Crystal; Space group; System; Theory; Remark; Result
CdI2-type magnesium iodide; P-3m1; +2.25% shear deformation between [1-100] and [11-20]; PBE+D3(BJ); -; "energy relative to the unstrained cell 0.944 meV/atom; shear stress 0.402 GPa"
TaMoS4; P-3m1; -; MACE-MPA-0 (machine-learned potential); doubtful: it includes the strain energy of another functional's geometry; formation energy -0.93 eV per atom
RuCoPtNi; P4mm; -; SevenNet-0 (machine-learned potential); -; volume 12.6 Å³ per atom
BiNaSe2; R-3m; -; r2SCAN; -; formation energy -0.86 eV per atom
zirconium monoarsenide; F-43m; -; r2SCAN; -; "density of states within about 0.2 eV of the Fermi level 0.585 states/eV per atom; mean Fermi velocity 4.955 10⁵ m/s"
WTi; Cmmm; biaxially strained by -1% in the (001) plane; MACE-MPA-0 (machine-learned potential); -; lowest optical phonon at the zone centre (negative if imaginary) 139.3 cm⁻¹
Pb2SnTiO6; R3m; -1.6% uniaxial strain along [0001]; PBE; -; "hole mass (harmonic mean over directions) 0.802 m_e; energy relative to the unstrained cell 2.037 meV/atom; uniaxial stress, positive in tension -2.830 GPa"
NbTaN2; P-6m2; at 6 gigapascals; vdW-DF-C09; -; "density of states at the Fermi level 0.181 states/eV per atom; mean Fermi velocity 4.672 10⁵ m/s"